Simulation summary

According to GGA-PBE, TiWMoC2 [R3m, no. 160] has a ρλ along the c-axis of 9.278 10⁻¹⁶ Ω m².